Computed values

1. orthorhombic iron diboride in Pnma, (100) slab, top layer 2 B, then Fe: r2SCAN tensile surface stress averaged over directions 0.2 N/m